{"compound": "VWC₂", "space_group": "P6₃/mmc, No. 194", "system": "species: Te", "method": "r2SCAN meta-GGA", "energy given off on taking up solid Te [eV per Te atom]": 0.20, "mass that the first step takes up as Te [%]": 98.6}